{"formula": "a-In–Ga–Zn–O with cation ratio In:Ga:Zn = 3:2:1", "case": "In atom (bonded to 6 O; to 5 O without the defect; 3.53 Å from the defect) at interstitial H (charge -1; as a hydroxyl; nearest metals Zn at 2.3 Å, Ga at 2.5 Å, In at 2.7 Å, In at 2.7 Å and In at 2.7 Å)", "xc": "HSE06 on r²SCAN geometries", "remark": "such values missed their lab check, which had only other elements; a learned potential made the glass; it may ionize in a larger cell; metals trap two of the electrons, and in HSE06 such forms are almost never as stable as charge +1; includes a lasting rearrangement of the glass", "quadrupole coupling C_Q of ¹¹⁵In [MHz]": 177}
{"formula": "non-crystalline InGaZnO₄", "case": "In atom (bonded to 5 O; 3.01 Å from the defect) at an O vacancy (charge 0; the missing O was bonded to 1 In and 2 Ga; nearest metals Ga at 1.9 Å, In at 2.2 Å, Ga at 3.0 Å, In at 3.0 Å and Zn at 3.5 Å)", "xc": "LAK on r²SCAN geometries", "remark": "such values missed their lab check, which had only other elements; a learned potential made the glass; includes a lasting rearrangement of the glass", "quadrupole coupling C_Q of ¹¹⁵In [MHz]": -81}
{"formula": "a-In–Ga–Zn–O with cation ratio In:Ga:Zn = 10:1:1", "case": "In atom (bonded to 6 O at 2.08 to 2.38 Å), non-defective cell, melt-quench realization 4", "xc": "r²SCAN", "remark": "such values missed their lab check, which had only other elements; a learned potential made the glass; the sign means little, as η is near 1", "quadrupole coupling C_Q of ¹¹⁵In [MHz]": 152, "field-gradient asymmetry η": 0.99}
{"formula": "amorphous In2O3", "case": "In atom (bonded to 6 O; 3.37 Å from the defect) at interstitial H (charge +1; as a hydroxyl; nearest metals In at 2.7 Å, In at 2.7 Å, In at 2.7 Å, In at 2.8 Å and In at 2.9 Å)", "xc": "HSE06 on r²SCAN geometries", "remark": "such values missed their lab check, which had only other elements; a learned potential made the glass", "quadrupole coupling C_Q of ¹¹⁵In [MHz]": -292}
{"formula": "a-In–Ga–Zn–O with cation ratio In:Ga:Zn = 1:1:2", "case": "In atom (bonded to 5 O and 1 H; to 5 O without the defect; 1.90 Å from the defect) at interstitial H (charge -1; as H on metal; nearest metals Zn at 1.7 Å, In at 1.9 Å, Zn at 2.3 Å, Zn at 2.9 Å and Ga at 3.1 Å)", "xc": "LAK on r²SCAN geometries", "remark": "such values missed their lab check, which had only other elements; a learned potential made the glass; usually not the lowest form at this charge; includes a lasting rearrangement of the glass", "quadrupole coupling C_Q of ¹¹⁵In [MHz]": -169}
{"formula": "a-In–Ga–Zn–O with cation ratio In:Ga:Zn = 1:3:2", "case": "In atom (bonded to 6 O; to 5 O without the defect; 2.66 Å from the defect) at interstitial H (charge -1; as a hydroxyl; nearest metals Ga at 2.4 Å, In at 2.7 Å, In at 2.8 Å, Ga at 3.1 Å and Zn at 3.4 Å)", "xc": "LAK on r²SCAN geometries", "remark": "such values missed their lab check, which had only other elements; a learned potential made the glass; metals trap two of the electrons, and in HSE06 such forms are almost never as stable as charge +1", "quadrupole coupling C_Q of ¹¹⁵In [MHz]": -119}
{"formula": "amorphous In-Ga-Zn oxide (In:Ga:Zn = 2:1:1)", "case": "In atom (bonded to 6 O; 3.60 Å from the defect) at interstitial H (charge -1; as a hydroxyl; nearest metals Zn at 2.4 Å, Ga at 2.9 Å, In at 2.9 Å, In at 2.9 Å and In at 3.0 Å)", "xc": "r²SCAN", "remark": "such values missed their lab check, which had only other elements; a learned potential made the glass; it may ionize in a larger cell; metals trap two of the electrons, and in HSE06 such forms are almost never as stable as charge +1", "quadrupole coupling C_Q of ¹¹⁵In [MHz]": 225, "field-gradient asymmetry η": 0.68}
{"formula": "amorphous In-Ga-O with In:Ga = 3:1", "case": "In atom (bonded to 6 O at 2.12 to 2.30 Å), non-defective cell, melt-quench realization 4", "xc": "LAK on r²SCAN geometries", "remark": "such values missed their lab check, which had only other elements; a learned potential made the glass", "quadrupole coupling C_Q of ¹¹⁵In [MHz]": 156}